Computed values

Pd$_{2}$NiSn [P4/mmm]
functional: DFT-PBEsol
remark: doubtful: the average over energy may be far from the value at the Fermi level itself, and can even change the other way
D(E) averaged from about 0.2 eV below to about 0.2 eV above E$_{F}$: 0.468 states/eV per atom

Cu2NiSn [R3m], at 10 GPa
functional: DFT-HSE06
D(E) averaged from about 0.2 eV below to about 0.2 eV above E$_{F}$: 0.301 states/eV per atom

RuPtAg$_{2}$Al$_{4}$ [P4mm]
functional: DFT-PBEsol
D(E) averaged from about 0.2 eV below to about 0.2 eV above E$_{F}$: 0.217 states/eV per atom
arithmetic mean of the Voigt and Reuss shear moduli: 58.85 GPa
polycrystalline Young's modulus (Hill): 155.8 GPa
elastic modulus C$_{11}$: 207.8 GPa
elastic modulus C$_{12}$: 139.4 GPa
elastic modulus C$_{13}$: 115.2 GPa

TiMnIr6 [P-6m2]
functional: DFT (LDA)
D(E) averaged from about 0.2 eV below to about 0.2 eV above E$_{F}$: 0.762 states/eV per atom
spin polarisation near the Fermi level: 29.49 %
max. atomic spin moment m$_{s}$: 1.314 μB